ScZrCoRh in F-43m by r2SCAN => number of electrons in occupied 4d states per Rh atom 8.3, normalized first moment of the occupied Rh 4d projected density of states about EF -3.20 eV
U2AgK2Se6 in C2/m, No. 12 by HSE06 => calculated minimum direct band gap 0.47 eV
IrZnCuO4 in Imma, No. 74 by r2SCAN => NN Cu–O separation 1.96 Å, NN Zn–O separation 1.98 Å, NN Ir–O separation 2.00 Å
Pt6La2Ge in C2/m, No. 12 by r2SCAN => average Bader charge of La 1.66 e, average Bader charge of Pt -0.64 e, average Bader charge of Ge 0.54 e